Computed values

Calculations on Rb2Ba2NpO6 in C2/m, no. 12 with r2SCAN shifted to the HSE06 gap yield a refractive index along c* at a wavelength of 589 nm of 1.74, a refractive index along the a axis at 589 nm of 1.81 and an index of refraction for b-polarized light (589 nm) of 1.84.
With r2SCAN+rVV10 shifted to the HSE06 gap, we obtain for Rb8Au2O3 in C2/m an index of refraction for b-polarized light (589 nm) of 2.26, a refractive index at 589 nm at 15° to the c axis of 2.28 and a refractive index at 589 nm for light polarized at 33° to a of 2.40.
With r2SCAN+rVV10 shifted to the HSE06 gap, we obtain for Ac2SnBr8 in C2/m, no. 12 a refractive index at 589 nm at 38° to the c axis of 2.04, a refractive index at 589 nm for light polarized at 38° to a of 2.17 and an index of refraction for b-polarized light (589 nm) of 2.18.
Calculations on RbInIBr in P4/mmm, no. 123 with r2SCAN+rVV10 shifted to the HSE06 gap yield a RI at 589 nm (polarization ⊥ c) of 2.15 and a refractive index at 589 nm for light polarized along c of 2.44.
With r2SCAN shifted to the HSE06 gap with spin–orbit coupling, we obtain for Hf2Pt2InBi in I-42d a RI at 589 nm (polarization ⊥ c) of 5.30 and a refractive index at 589 nm for light polarized along c of 5.48.
Calculations on Li2PbUSe4 in P2/m, no. 10 with r2SCAN shifted to the HSE06 gap yield a principal refractive index at 589 nm (axis close to the bc-plane normal) of 2.68, a refractive index at 589 nm at 5° to the c axis of 3.00 and an index of refraction for b-polarized light (589 nm) of 3.13.
With r2SCAN+U shifted to the HSE06 gap, we obtain for MgV3(P2O7)2 in P21/c, no. 14 a refractive index at 589 nm for light polarized at 46° to a of 1.75, a refractive index at 589 nm at 24° to the c axis of 1.75 and an index of refraction for b-polarized light (589 nm) of 1.78.
Calculations on PbZnBP2O9 in P-1, no. 2 with r2SCAN shifted to the HSE06 gap yield a refractive index at 589 nm for light polarized at 38° to a of 1.78, a refractive index at 589 nm in a direction 18° from the b axis of 1.80 and a refractive index at 589 nm at 22° to the c axis of 1.89.
With r2SCAN shifted to the HSE06 gap, we obtain for Bi3O4F in R-3m, no. 166 a RI at 589 nm (polarization ⊥ c) of 2.44 and a refractive index at 589 nm for light polarized along c of 2.38.
With r2SCAN shifted to the HSE06 gap with spin–orbit coupling, we obtain for Na4PoSe in P4/mmm, no. 123 a RI at 589 nm (polarization ⊥ c) of 2.27 and a refractive index at 589 nm for light polarized along c of 2.39.
Calculations on CeCd(PO4)2 in I-4m2, no. 119 with r2SCAN shifted to the HSE06 gap yield a RI at 589 nm (polarization ⊥ c) of 2.00 and a refractive index at 589 nm for light polarized along c of 2.16.
With r2SCAN shifted to the HSE06 gap with spin–orbit coupling, we obtain for CsBiMgTe3 in P21/m, no. 11 an index of refraction for b-polarized light (589 nm) of 2.66, a refractive index at 589 nm for light polarized at 15° to a of 3.16 and a refractive index at 589 nm at 35° to the c axis of 3.44.